crystal	symmetry	case	functional	result
tetragonal Cs2CdFeO4	I-4, #82	-	r²SCAN+U	enthalpy of formation -1.46 eV per atom
orthorhombic YMnIn	Imma, #74	double counting: fixed, kelvin: 600	PBEsol+DMFT at 600 K with a fixed double counting, paramagnetic	Eg (DMFT, paramagnetic) 0.0 eV; max. long-lived local moment mz (DMFT, PM phase) 3.6 Bohr magnetons; maximum DMFT instantaneous local moment √⟨m_z²⟩ 3.71 Bohr magnetons
trigonal KMgInAs2	P3m1, #156	-	HSEsol	enthalpy of formation -0.63 eV per atom
Ag3BO3-I	R32, #155	-	DFT-PBE	net spin moment 0.00 μB/atom
NaAu3	P3m1	-	DFT-r2SCAN	ρ_calc 12.29 g/cm3; decomposition energy (negative if stable) 62 meV atom⁻¹; cohesive energy per atom 3.07 eV per atom; density of states at the Fermi level 0.23 per eV per atom
rhombohedral Ir4Sn7Sb6	R-3, #148	-	DFT-PBE	net spin moment 0.00 μB/atom
tetragonal Zr10Fe10Si10H9	P-4, #81	-	DFT-PBEsol	largest site-resolved magnetic moment 0.43 Bohr magnetons; saturation magnetic polarisation Js 0.02 T; absolute value of the spin polarization at EF 8 %; magnetic energy difference ΔE = E_other − EFM (lowest-energy other order) 5 meV per magnetic atom
Mn(OH)Br	C2/m	-	r²SCAN+rVV10	largest site-resolved magnetic moment 4.16 Bohr magnetons; saturation magnetic polarisation Js 0.00 T; magnetic energy difference ΔE = E_other − EFM (lowest-energy other order) -9 meV per magnetic atom
NaTa2S4	P-3m1	-	r²SCAN+rVV10	enthalpy of formation -1.32 eV per atom
MoSCl	F-43m	-	r²SCAN+rVV10	mean atomic volume 19.0 Å^3/atom
monoclinic Ta4V2N3	C2/m, #12	-	DFT-PBEsol	ρ_calc 13.15 g/cm3; density of states at the Fermi level 0.47 per eV per atom
BaPb2F6	P-6	-	an optimally tuned hybrid (PBE-based, with a spin-orbit correction)	min. direct gap minus Eg (optimally tuned hybrid DFT) 0.26 eV